Calculated properties

Within hybrid DFT (HSE06), interstitial O near the orthorhombic Hf0.5Zr0.5O2(100)/amorphous SiO2 interface (1.6 Å into the orthorhombic Hf0.5Zr0.5O2 from interface 2, bonded to 2 Hf + 1 O + 1 Zr at charge +2, bonded to 1 Hf + 2 Zr at charge -2) (remark: one site in one model; its depth differs with its charge; this method missed its lab check) is found to have a thermodynamic transition level (+2/+1) with respect to the valence band maximum of orthorhombic Hf0.5Zr0.5O2 of 0.68 eV, an E_CBM(orthorhombic Hf0.5Zr0.5O2) − ε(+2/+1) of 4.88 eV, a trap energy E_T − E_V for the +2/+1 transition, with respect to the a-SiO2 valence band of 1.11 eV and a thermodynamic transition level (+2/+1), energy below the conduction band minimum of amorphous SiO2 of 6.36 eV.